First-principles data

Within r2SCAN meta-GGA, tantalum impurity at the CSL Σ3 (111)[1-10] symmetric tilt boundary in face-centred cubic copper (0.66 nm² per solute atom) (remark: this method missed its lab check) is found to have an impurity segregation energy from substitutional solution in bulk copper, energetically most favourable site (negative if bound) of -0.01 eV.